DFT (PBE) predicts that a neutral Se vacancy in Cd3ZnSSe3 (R3m) (32-atom cell) has an avg. 1NN radial relaxation around the defect (+ outward, − inward) of -0.282 Å and a maximum displacement of a host atom from its unrelaxed position of 0.668 Å.
DFT (PBEsol) predicts that bcc Rb has a DOS within ~0.4 eV of E_F of 0.873 states/eV per atom.
r2SCAN meta-GGA gives a 2D sheet of AgInI₄ (P2/m) (1L) (remark: doubtful: it includes the strain energy of another functional's geometry) a formation energy per atom of -0.6 eV per atom.
r2SCAN+D4 gives Cs₆TeSF₂ (Fm3̄m) (remark: doubtful: the cell and its end members may not have kept one structure) an energy of mixing ΔE_mix (reference states: Cs₃TeF and Cs₃SF, both in space group Pm3̄m) of 6.462 meV atom⁻¹.
SevenNet-l3i5 (machine-learned potential) predicts that CuAu-type NaBi (1 0 1) (slab thickness = 16.9 Å) has a surface energy γ of 0.2 J/m^2.
r2SCAN meta-GGA predicts that a (010) film of Nb2As3P (about 8 Å thick (on the ordered crystal's own axes)) has a theoretical electronic band gap of 0.0 eV.
DFT-LDA gives a 2D sheet of TaMoSe₄ (Cm) (1L) an E_vac − E_F of 5.7 eV.
rev-vdW-DF2 predicts that the (10-10) surface of Ti (P6/mmm) (6.6 Å film) has an E_vac − E_F of 3.7 eV. In experiments on Ti (P63/mmc), the work function is 4.1 eV (approximate value, photoelectric threshold).